Computed values

Calculations on spinel Cr2ZnS4 with PBE yield a volumetric mass density of 3.94 g/cc, a ΔE vs. competing phases of -19 meV/atom and a cohesive energy Ec of 3.86 eV atom⁻¹. In the lab, Cr2ZnS4 (Fd-3m) shows a density of 4.04 g/cm³ (kalininite).
Calculations on Gd2Cs3Cl9 (P-3m1) with r²SCAN+rVV10 (remark: the magnetic order is undecided) yield a maximum atomic magnetic moment μ_max of 6.93 Bohr magnetons, a saturation magnetic polarisation Js of 0.00 T and an energy of the lowest non-ferromagnetic order relative to the ferromagnetic state of 0.0 meV per magnetic atom.
With HSEsol, we obtain for HfIBr (P21/m) a total magnetic moment per atom of 0.0 μB per atom.
With AFQMC on cohesion (against r²SCAN), we obtain for o-LiBH4 a change in cohesive energy on going from DFT to auxiliary-field QMC of -0.01 eV atom⁻¹.
With HSE06, we obtain for CuNaS2 (C2/m) a calculated band gap Eg of 0.0 eV.
Calculations on FrAtBr (P4mm) with r²SCAN yield an average volume per atom of 58 Å³ per atom.
Calculations on Ti4Ni5Sb4 (P-43m) with r²SCAN yield a ΔHf of -0.5 eV atom⁻¹.
With r²SCAN+rVV10, we obtain for PbBeO4H4 (C2) a volumetric mass density of 5.35 g/cc and a cohesive energy Ec of 4.24 eV atom⁻¹.
With HSE06, we obtain for Ba3Tl2O5Br2 (I4/mmm) a calculated band gap Eg of 0.1 eV.
With HSE06, we obtain for trigonal Mg3As2 a calculated smallest direct band-gap energy Eg,dir of 1.74 eV. Measurements on Mg3As2 (cubic, Ia-3) find a band gap of 2.6 eV.
With r²SCAN+rVV10, we obtain for InAuCd2Te4 (I-42m) a shear modulus of 14.5 GPa and a Young's modulus E of 39.4 GPa.
With r²SCAN+U, we obtain for CaFe2SiO6 (C2) a total magnetic moment per atom of 0.0 μB per atom.